Calculated properties

compound & space group & method & result \\
\hline
BaCdPt₂Ga & I4̄m2, No. 119 & r²SCAN & density 10.43 g/cc; average nearest-neighbor distance ⟨dNN⟩ 2.832 Å; length of lattice vector a 4.439 Å; unit cell dimension c 11.47 Å; mean Ga-site bond distance (CN = 8) 2.912 Å \\
Rb₂MgZnSTe₂ & Cm, No. 8 & PET-OMAD-S (machine-learned potential) & G_VRH 10.80 GPa; Hill Young's modulus EH 27.46 GPa; ν (Hill average) 0.271; polycrystalline longitudinal elastic wave velocity vl 2.903 km/s; transverse sound velocity vt of the polycrystalline aggregate 1.627 km/s; θD^el 170.1 K \\